Computed values

Crystal	Space group	Case	Functional	Remark	Work function [eV]
Ir-Pt compound Ir₂Pt	P3̄m1	(0001) surface, slab thickness = 13.4 Å	PBEsol	-	5.7
Ba₆NO₃F₂ (010) surface	C2/m	slab thickness = 11.7 Å	r2SCAN+D3(BJ)-ATM	-	2.4
Mg-In-Ga compound Mg₄In₅Ga	-	slab cut parallel to the (001) plane, ca. 14 Å thick, in the ordered crystal's own setting, outermost In sites occupied by Hg	PBEsol	-	3.9
strontium platinum iodide Sr₂PtI	P2₁/m	(010) surface, slab thickness = 8.9 Å	PBEsol	-	2.5
La-Rh-Sn compound La₂RhSn₄	Amm2	(010) surface, slab thickness = 11.5 Å	HSE06	-	3.7
Ag-Cu compound AgCu₅	Cmmm	(010) surface, slab thickness = 10.9 Å	r2SCAN+SOC	-	4.6
tantalum molybdenum sulfide TaMo₂S₆	-	neutral sulfur vacancy (V_S) (next to 2 Mo and 1 Ta) in a sheet, 27-site supercell	MS-PBEl	-	5.5
Sn₄GeS₅Se₅	-	neutral sulfur vacancy (V_S) (site 1 of 5) in a sheet, 30-site supercell	LDA	doubtful	5.6
magnesium nickel oxide Mg₄NiO₅	C2/m	(100) surface, slab thickness = 12.8 Å	vdW-DF2	-	4.5
Ti2Ru3Ga	P-3m1	(10-10) surface, 11.1 Å film	r²SCAN	-	4.1
CSi₇ (100) surface	C2/m	slab thickness = 11.2 Å	MS-B86bl	-	4.3
W-Pd compound WPd₈	I4/mmm	(110) surface, slab thickness = 5.8 Å	PBEsol	-	4.9
SrAg5In	I-4m2	(100) surface, 10.8 Å film	r2SCAN+D4	-	4.0
Ag-Cu compound AgCu₃	P4/nmm	(100) surface, slab thickness = 4.1 Å	PBEsol	doubtful	4.4
YFe₂BSi (100) surface	I4mm	slab thickness = 7.4 Å	PBEsol	-	4.0
yttrium platinum selenide Y₇Pt₂Se₂	Imm2	(010) surface, slab thickness = 7.5 Å	r2SCAN+SOC	-	3.5
Ti-Ag-Al compound TiAgAl₂	P4mm	(110) surface, slab thickness = 8.4 Å	r2SCAN+SOC	-	4.1
Ni-Cu compound Ni₅Cu	P6̄m2	(112̄0) surface, slab thickness = 4.9 Å	HSE06	doubtful: the cells may be in different spin or electronic states, so their differences needn't come from the stated change	4.2
plutonium osmium silicide PuOs₂Si₂	I4/mmm	(100) surface, slab thickness = 6.1 Å	PBEsol	-	4.4
Ir-Sn compound IrSn₄	P4/nbm	(100) surface, slab thickness = 9.5 Å	HSE06	-	4.3
La3Cu2	I4/mmm	(101) surface, 7.1 Å film	r²SCAN	-	3.2
cesium bismuth fluoride Cs₂BiF₆	P3̄m1	(101̄0) surface, slab thickness = 22.4 Å	r²SCAN	-	5.1
Mg-La-Pd compound Mg₂LaPd	Cmcm	(001) surface, slab thickness = 12.4 Å	r²SCAN	-	3.3
SrRu₂SiP (100) surface	I4mm	slab thickness = 8.2 Å	HSE06	-	3.8
YSi₂ (yttrium disilicide)	-	slab cut parallel to the (110) plane, roughly 8 Å in thickness, outermost Y sites occupied by Lu	rev-vdW-DF2	-	4.1
lanthanum rhodium phosphide LaRhP	P6₃/mmc	(112̄0) surface, slab thickness = 4.1 Å	r²SCAN	-	3.5
Pt3AgCu8	-	(001) film, about 13 Å thick ({111} on the underlying cubic axes), with Co for the outermost Cu	PBEsol	doubtful: the cells may differ in a second way, such as a distortion that only some of them made, so their differences needn't come from the stated change	5.2
W-Cr compound W₅Cr	C2/m	(110) surface, slab thickness = 8.9 Å	MS-B86bl	-	3.8
Pd-Au-Ga compound Pd₃Au₃Ga₂	P6̄2m	(101̄0) surface, slab thickness = 6.1 Å	PBEsol	-	5.0
Ca2La3Ir2	C2/m	(110) surface, 3.7 Å film	TASK	-	2.1
Mo-Ru compound MoRu₂	-	slab cut parallel to the (0001) plane, ~13 Å thick	r²SCAN	-	4.6
hafnium titanium oxide HfTi₂O	Cmmm	(100) surface, slab thickness = 11.4 Å	optB86b-vdW+U	-	4.1